{"compound": "reaction Cu(Me-amd)* + H* → Cu* + HMe-amd* on Al/Cu-terminated θ-CuAl2(101)", "system": "HMe-amd: N,N'-dimethylacetamidine, Me-amd: N,N'-dimethylacetamidinate", "method": "rev-vdW-DF2", "Cu-N distance in the transition state (breaking bond) [Å]": 2.12, "N-H distance in the transition state (forming bond) [Å]": 1.40, "magnitude of the transition state's imaginary frequency (rigid slab) [cm-1]": 1255, "net Bader charge on the adsorbate in the transition state [e]": -1.15, "zero-point correction to the forward barrier [eV]": -0.06}